PBEsol gives TaNb2VC2 (space group #8) (uniaxially strained by +1.2% along [100]) an electronic DOS in a window of about ±0.2 eV centered on the Fermi energy of 0.405 states/eV per atom.